SnAu$_{2}$Ag$_{4}$ (C2/m, No. 12) | r2SCAN | energy of formation 0.01 eV/atom
Rb$_{2}$N$_{2}$Se (C2/c, No. 15) | r2SCAN+rVV10 | energy of formation -0.80 eV/atom